{"compound": "Pt2CsS3", "space_group": "R-3m, No. 166", "method": "r2SCAN+rVV10 with independent particles and r2SCAN+rVV10's gap, where absorption reaches 1 per μm", "remark": "by direct transitions alone, 0.07 eV above the indirect gap", "optical absorption edge taken at α = 1 μm⁻¹ [eV]": 1.50}
{"compound": "NiSc6Cl10", "space_group": "P-1", "method": "r2SCAN+rVV10 with independent particles and HSE06's gap, where absorption reaches 1 per μm", "remark": "by direct transitions alone, 0.11 eV above the indirect gap", "optical absorption edge taken at α = 1 μm⁻¹ [eV]": 1.16}
{"compound": "Ag3Na2RbAs2", "space_group": "R-3m, No. 166", "method": "r2SCAN+rVV10 with independent particles and r2SCAN+rVV10's gap, where absorption reaches 1 per μm", "optical absorption edge taken at α = 1 μm⁻¹ [eV]": 0.79}
{"compound": "MgZn2BN3", "space_group": "P63mc", "method": "r2SCAN+rVV10 with independent particles and HSE06's gap, where absorption reaches 1 per μm", "optical absorption edge taken at α = 1 μm⁻¹ [eV]": 1.90}
{"compound": "Ba2O2F2", "space_group": "C2/m, No. 12", "method": "an independent-particle absorption spectrum (r2SCAN, shifted to HSE06's gap)", "optical absorption edge taken at α = 1 μm⁻¹ [eV]": 5.52, "independent-particle electronic dielectric constant": 2.77, "Abbe no.": 57.3, "variation of the optical absorption onset with polarisation [eV]": 0.18, "computed absorption onset relative to the band gap [eV]": 1.04}
{"compound": "CdLi4As2", "space_group": "Pmm2, No. 25", "method": "r2SCAN+rVV10 with independent particles and r2SCAN+rVV10's gap, where absorption reaches 1 per μm", "optical absorption edge taken at α = 1 μm⁻¹ [eV]": 1.35}
{"compound": "Ti2HgSrO6", "space_group": "R3, No. 146", "method": "r2SCAN with independent particles and HSE06's gap, where absorption reaches 1 per μm", "remark": "0.47 eV above the gap", "optical absorption edge taken at α = 1 μm⁻¹ [eV]": 3.50}
{"compound": "AgSiAs", "space_group": "R3m, No. 160", "method": "r2SCAN with independent particles and r2SCAN's gap, where absorption reaches 1 per μm", "remark": "by direct transitions alone, 0.51 eV above the indirect gap", "optical absorption edge taken at α = 1 μm⁻¹ [eV]": 1.49}
{"compound": "Au3CsS2", "space_group": "P-3m1, No. 164", "method": "an independent-particle absorption spectrum (r2SCAN, shifted to HSE06's gap)", "remark": "by direct transitions alone, 0.19 eV above the indirect gap", "optical absorption edge taken at α = 1 μm⁻¹ [eV]": 3.06}
{"compound": "Ca2NH", "space_group": "R-3m, No. 166", "system": "gap: HSE06, wavelength: 589, thickness: 500", "method": "r2SCAN with independent particles and HSE06's gap, where absorption reaches 1 per μm", "optical absorption edge taken at α = 1 μm⁻¹ [eV]": 3.23}
{"compound": "TiHfBa2O6", "space_group": "Fm-3m, No. 225", "method": "r2SCAN with independent particles and HSE06's gap, where absorption reaches 1 per μm", "optical absorption edge taken at α = 1 μm⁻¹ [eV]": 4.14}
{"compound": "NbOCl2", "space_group": "Fddd", "system": "gap: HSE06, wavelength: 420, thickness: 500", "method": "r2SCAN+rVV10 with independent particles and HSE06's gap, where absorption reaches 1 per μm", "remark": "by direct transitions alone, 0.15 eV above the indirect gap", "optical absorption edge taken at α = 1 μm⁻¹ [eV]": 1.98}
{"compound": "GeS", "space_group": "C2/m", "method": "r2SCAN+rVV10 with independent particles and HSE06's gap, where absorption reaches 1 per μm", "remark": "by direct transitions alone, 0.65 eV above the indirect gap", "optical absorption edge taken at α = 1 μm⁻¹ [eV]": 2.12}
{"compound": "ReNaP2", "space_group": "P63/mmc, No. 194", "method": "r2SCAN+rVV10 with independent particles and G0W0's gap, where absorption reaches 1 per μm", "remark": "by direct transitions alone, 0.10 eV above the indirect gap", "optical absorption edge taken at α = 1 μm⁻¹ [eV]": 1.48}
{"compound": "NbBa2KS4F2", "space_group": "P-1, No. 2", "method": "r2SCAN+rVV10 with independent particles and HSE06's gap, where absorption reaches 1 per μm", "remark": "by direct transitions alone, 0.24 eV above the indirect gap", "optical absorption edge taken at α = 1 μm⁻¹ [eV]": 3.44}
{"compound": "α-SnO", "method": "r2SCAN with independent particles and optB86b-vdW's gap, where absorption reaches 1 per μm", "remark": "by direct transitions alone, 1.88 eV above the indirect gap", "optical absorption edge taken at α = 1 μm⁻¹ [eV]": 2.03}
{"compound": "Cd(HCO2)(OH)", "space_group": "Pmn21, No. 31", "system": "gap: HSE06, wavelength: 589, thickness: 500", "method": "r2SCAN with independent particles and HSE06's gap, where absorption reaches 1 per μm", "optical absorption edge taken at α = 1 μm⁻¹ [eV]": 5.05}
{"compound": "CdAgLaAs2", "space_group": "P3m1, No. 156", "system": "gap: HSE06, wavelength: 2000, thickness: 500", "method": "r2SCAN+rVV10 with independent particles and HSE06's gap, where absorption reaches 1 per μm", "remark": "by direct transitions alone, 0.14 eV above the indirect gap", "optical absorption edge taken at α = 1 μm⁻¹ [eV]": 1.20}
{"compound": "MoCaBa2O6", "space_group": "Fm-3m, No. 225", "method": "r2SCAN+rVV10 with independent particles and HSE06's gap, where absorption reaches 1 per μm", "remark": "0.41 eV above the gap", "optical absorption edge taken at α = 1 μm⁻¹ [eV]": 3.89}
{"compound": "AgI2", "space_group": "P21/c, No. 14", "method": "r2SCAN+rVV10 with independent particles and HSE06's gap, where absorption reaches 1 per μm", "remark": "by direct transitions alone, 0.47 eV above the indirect gap", "optical absorption edge taken at α = 1 μm⁻¹ [eV]": 2.04}
{"compound": "NbSe2Cl2", "space_group": "C2/m, No. 12", "method": "r2SCAN+rVV10 with independent particles and HSE06's gap, where absorption reaches 1 per μm", "remark": "by direct transitions alone, 0.30 eV above the indirect gap", "optical absorption edge taken at α = 1 μm⁻¹ [eV]": 1.81}
{"compound": "KAuBr2", "space_group": "I4/mcm", "method": "r2SCAN+rVV10 with independent particles and HSE06's gap, where absorption reaches 1 per μm", "remark": "by direct transitions alone, 0.59 eV above the indirect gap", "optical absorption edge taken at α = 1 μm⁻¹ [eV]": 4.05}
{"compound": "ZnHgGeS4", "space_group": "I-4, No. 82", "method": "r2SCAN with independent particles and HSE06's gap, where absorption reaches 1 per μm", "optical absorption edge taken at α = 1 μm⁻¹ [eV]": 2.83}
{"compound": "Sn3O4", "space_group": "P21/c", "method": "r2SCAN+rVV10 with independent particles and HSE06's gap, where absorption reaches 1 per μm", "remark": "by direct transitions alone, 0.33 eV above the indirect gap", "optical absorption edge taken at α = 1 μm⁻¹ [eV]": 2.81}
{"compound": "SnCa3LiSb", "space_group": "Pmc21, No. 26", "system": "gap: G0W0, wavelength: 1064, thickness: 500", "method": "r2SCAN with independent particles and G0W0's gap, where absorption reaches 1 per μm", "remark": "by direct transitions alone, 0.05 eV above the indirect gap", "optical absorption edge taken at α = 1 μm⁻¹ [eV]": 1.01}
{"compound": "Mg2ZnBN3", "space_group": "P63/mmc", "method": "r2SCAN+rVV10 with independent particles and HSE06's gap, where absorption reaches 1 per μm", "optical absorption edge taken at α = 1 μm⁻¹ [eV]": 2.17}
{"compound": "Al3Ca2O6", "space_group": "I-43m, No. 217", "method": "r2SCAN with independent particles and HSE06's gap, where absorption reaches 1 per μm", "remark": "by direct transitions alone, 0.21 eV above the indirect gap", "optical absorption edge taken at α = 1 μm⁻¹ [eV]": 2.00}
{"compound": "elpasolite LuKCs2F6", "system": "gap: HSE06, wavelength: 589, thickness: 500", "method": "r2SCAN with independent particles and HSE06's gap, where absorption reaches 1 per μm", "optical absorption edge taken at α = 1 μm⁻¹ [eV]": 8.78}
{"compound": "Rb2Br3ClF2", "space_group": "I4mm, No. 107", "system": "gap: HSE06, wavelength: 589, thickness: 500", "method": "r2SCAN with independent particles and HSE06's gap, where absorption reaches 1 per μm", "remark": "by direct transitions alone, 1.37 eV above the indirect gap", "optical absorption edge taken at α = 1 μm⁻¹ [eV]": 4.48}
{"compound": "Rb2NiCl6", "space_group": "I4/mmm", "method": "r2SCAN+rVV10 with independent particles and r2SCAN+rVV10's gap, where absorption reaches 1 per μm", "remark": "by direct transitions alone, 0.08 eV above the indirect gap", "optical absorption edge taken at α = 1 μm⁻¹ [eV]": 0.40}
{"compound": "TaO5P", "space_group": "Pnma, No. 62", "method": "r2SCAN with independent particles and HSE06's gap, where absorption reaches 1 per μm", "optical absorption edge taken at α = 1 μm⁻¹ [eV]": 4.65}
{"compound": "AuRbI3", "space_group": "C2/m, No. 12", "method": "r2SCAN+rVV10 with independent particles and HSE06's gap, where absorption reaches 1 per μm", "remark": "by direct transitions alone, 0.07 eV above the indirect gap", "optical absorption edge taken at α = 1 μm⁻¹ [eV]": 0.94}